When Li₂MgI₄ (space group P1̄, no. 2) is calculated with HSE06 hybrid DFT, the ρ is 4.233 g/cc, the mean nearest-neighbour distance is 2.921 Å, the cell parameter a is 8.393 Å, the unit-cell parameter b is 8.415 Å and the cell length c is 8.433 Å.